DFT results

amorphous oxide with a metal composition of In:Ga:Zn = 1:1:4, O atom (bonded to 4 Zn; 3.12 Å from the defect) at an O vacancy holding one H (charge -1; as H on metal; the missing O was bonded to 1 Ga and 3 Zn; nearest metals Ga at 1.7 Å, Zn at 2.0 Å, Zn at 2.5 Å, Zn at 2.6 Å and Zn at 3.3 Å); r²SCAN (remark: such values missed their lab check; a learned potential made the glass; it may ionize in a larger cell; metals trap two of the electrons, and in HSE06 such forms are almost never as stable as charge +1; includes a lasting rearrangement of the glass); ¹⁷O C_Q -2.77 MHz; quadrupole asymmetry parameter η 0.41
clean (111) facet of Pt, reaction Ru(tmm)(CO)3 → Ru(tmm)(CO)2* + CO* (Ru(tmm)(CO)3 = tricarbonyl(trimethylenemethane)ruthenium) at a full inhibitor layer of (dimethylamino)trimethylsilane (bound by SiMe3(NMe2) → SiC5H14N* + ½ H2; 1.8 per nm²), less one molecule per cell,, 1.67 nm² cell, gas at 10 Pa; transition-state theory on optB88-vdW//r2SCAN+rVV10 (remark: not checked against measurements; with estimated vibrations); Ea(from adsorbed state, 250 °C) in the Arrhenius rate law 0.34 eV; log10[k(250 °C)/s⁻¹] for the adsorbed precursor state reacting 9.8; log10 of the rate constant of the reverse reaction in s⁻¹ at 250 °C 9.0; log10 of the forward rate per site in s⁻¹ at 250 °C, ignoring the reverse reaction 4.2
isolated Ni atom on free-standing monolayer 1H-MoS2 containing a tilt grain boundary of misorientation angle 21.8° made of 5- and 7-membered rings with S-S homoelemental bonds, at its deepest site; r2SCAN+rVV10; normal distance to the central plane of the 2D layer 0.00 Å; QB(Ni) 0.29 e; shortest Ni-S distance 2.15 Å; shortest Ni-Mo distance 2.66 Å
SrPdGa3 (Cmcm, No. 63), r2SCAN structure, axes c < a < b; HSE06; ballistic conductance per unit area across the (111) plane 0.353 ×10¹⁵ S/m²
amorphous SiO2, one Cl2 molecule; PBE0-D3(BJ) on r2SCAN+rVV10 geometries (remark: not checked against measurements; a learned potential made the glass); 5-cell median of the bottleneck energy on the easiest permeation path through the glass, relative to the permeant in vacuum 1.27 eV; median diffusion barrier over 5 cells (highest point on the lowest-barrier path through the glass, relative to the lowest-energy site) 1.81 eV
COOH(ads) → CO(ads) + OH(ads) on C54-phase TiSi2(111) with Si termination; optB88-vdW//rev-vdW-DF2 (remark: the same calculation in rev-vdW-DF2 missed its lab check); activation energy (Ea) relative to the adsorbed reactant state 0.60 eV
CCCC adsorbate on Mo3Si(110), Si-terminated; RPBE//rev-vdW-DF2 (remark: the same calculation in rev-vdW-DF2 missed its lab check); formation energy referenced to gas-phase CH4 and H2 8.33 eV
amorphous oxide of In and Ga in the atomic ratio 2:1, In atom (bonded to 6 O at 2.06 to 2.35 Å), defect-free, quenched sample 2; LAK on r2SCAN geometries (remark: such values missed their lab check, which had only other elements; a learned potential made the glass); ¹¹⁵In quadrupolar coupling constant C_Q 109 MHz